Simulation summary

tetragonal Gd2Pd2In (P4/mbm), (100) slab, 3.8 Å film / DFT (r2SCAN) / degree of spin polarisation around EF: 10.07 % / maximum local spin moment: 7.140 μ_B
Ag2SnSb (P21/m), neutral Ag-on-Sn antisite, 32-atom cell / DFT (LDA) / electronic density of states near the Fermi level (within about 0.4 eV): 0.371 states/eV per atom
rhombohedral BaAgZn2 (R3m), (11-20) slab, 6.7 Å film / hybrid DFT (HSE06) (remark: doubtful: it includes the strain energy of another functional's geometry) / surface formation energy: 0.6 J/m2
orthorhombic TaNb2W2Mo (Amm2) / DFT (r2SCAN) / electronic density of states near the Fermi level (within about 0.4 eV): 0.690 states/eV per atom
tetragonal Ti3MoRh2 (P4/mmm) / HSE12s / calculated bandgap: 0.0 eV
Hf5S6Se4 (C2/m), sheet, 2 layers / r2SCAN+D3(BJ) / orientationally averaged effective hole mass (harmonic average): 0.235 m_0
hexagonal Hf3Ti3GeSi2 (P-62m), (10-10) slab, 6.0 Å film / DFT (PBEsol) / electronic density of states near the Fermi level (within about 0.2 eV): 1.464 states/eV per atom
MgB7 (C2/m), Sr substituting for Mg (2-fold site), 1 in 8 / SCAN+rVV10 (remark: doubtful: it includes the strain energy of another functional's geometry) / substitutional energy: -1.0 eV
orthorhombic PbO2 (Pnma), (100) slab, 4.1 Å film / HSEsol+SOC / electron affinity (EA): 6.9 eV
Pt7Cu5 (P4mm) / EAM (force field) / arithmetic mean of the Voigt and Reuss shear moduli: 58.28 GPa / E_Hill: 159.5 GPa / C11: 294.2 GPa / C12: 148.9 GPa / C13: 180.1 GPa / C33: 220.2 GPa
KRhTe2 (R3m), (11-20) surface, 6.1 Å film / hybrid DFT (HSE06) / VBM depth below vacuum: 3.7 eV
MgFe6Ge6 (P6/mmm), neutral Fe-on-Ge antisite (site 2 of 3), 39-atom cell / DFT (PBEsol) / electronic density of states near the Fermi level (within about 0.4 eV): 0.786 states/eV per atom / degree of spin polarisation around EF: -47.39 % / total magnetic moment per cell: 26.62 μ_B / maximum local spin moment: 2.752 μ_B
MgAgCu2, film with its surfaces parallel to the (100) planes, about 10 Å thick ({110} on the underlying tetragonal axes), with Au for the outermost Ag / DFT (PBEsol) / E_vac − EF: 4.1 eV
triclinic Cu2ZnGeS2TeSe (P1) / hybrid DFT (HSE06) / cell parameter a: 5.567 Å / b: 5.554 Å / length of lattice vector c: 6.808 Å / mass per unit volume: 5.143 g/cm^3 / average nearest-neighbor distance: 2.345 Å / average distance from Te to its 4 nearest neighbors: 2.589 Å
orthorhombic TiCoPtCu (Pmmm), Au_Pt defect, 1 in 8 / HSE03 / electronic density of states near the Fermi level (within about 0.4 eV): 0.385 states/eV per atom
cubic FeCoGaSi (F-43m) / DFT (r2SCAN) / wavenumber of the lowest-lying optical phonon at the Brillouin zone centre (negative if imaginary): 251.1 1/cm
orthorhombic Cd7ZnS8 (Imm2), neutral Li_i defect, 32-atom cell, from the pure elements / r2SCAN+D4 (remark: doubtful: it includes the strain energy of another functional's geometry) / E_form: -0.6 eV
monoclinic MnPtSe4 (C2/m), Cr_Mn defect, 1 in 6 / hybrid DFT (HSE06) (remark: not the ground state; doubtful: it includes the strain energy of another functional's geometry) / substitutional energy: -0.5 eV
Y3C2 (P-3m1) / SG4 / electronic density of states near the Fermi level (within about 0.2 eV): 0.444 states/eV per atom
rhombohedral ZrMoN2 (R-3) / WC / electronic density of states near the Fermi level (within about 0.4 eV): 0.311 states/eV per atom
CaZnIn (Pnma), neutral In-on-Zn antisite, 24-atom cell / HSEsol / electronic density of states near the Fermi level (within about 0.4 eV): 0.323 states/eV per atom
monoclinic TaMo2C2 (C2/m) / DFT (r2SCAN) / elastic Debye temperature θD: 470.3 K
tetragonal La2Zn5Al3 (P-4m2), neutral V_Al defect (4-fold site), 40-atom cell / DFT (PBEsol) / electronic density of states near the Fermi level (within about 0.4 eV): 0.520 states/eV per atom
rhombohedral BeZn4S3Te2 (R3m), (11-20) slab, 7.9 Å film / HSE12s / electron affinity (EA): 3.1 eV
trigonal Y3Ni2AuIn3 (P31m), La_Y defect, 1 in 9 / DFT (r2SCAN) / electronic density of states near the Fermi level (within about 0.4 eV): 0.591 states/eV per atom
cubic AgCu4Sn (F-43m), In_Sn defect, 1 in 4 / MS-B86bl / electronic density of states near the Fermi level (within about 0.4 eV): 0.368 states/eV per atom
rhombohedral Sn4P7N (R3) / DFT (r2SCAN) / atomic volume: 20 Å3/atom
WNiAl2 (Fm-3m), Mn substituting for Ni, 12.5% Mn / SCAN+rVV10 / electronic density of states near the Fermi level (within about 0.4 eV): 0.722 states/eV per atom / degree of spin polarisation around EF: -1.43 % / maximum local spin moment: 3.106 μ_B
trigonal Cr2TiW2N5 (P3m1), neutral V_W defect (site 1 of 2), 40-atom cell, from the pure elements / DFT (r2SCAN) (remark: doubtful: the cells may be in different spin or electronic states, so their differences needn't come from the stated change) / E_form: 0.1 eV
monoclinic Pb3Se2Te (P2/m), (110) slab, 3.8 Å film / DFT (r2SCAN) / surface formation energy: 0.5 J/m2
Sc4Te5Se (C2) / DFT (r2SCAN) / calculated bandgap: 0.7 eV
orthorhombic In3Ga2AsSb4 (Imm2), (100) slab, 8.9 Å film / DFT (LDA) (remark: doubtful: it includes the strain energy of another functional's geometry) / surface formation energy: 0.6 J/m2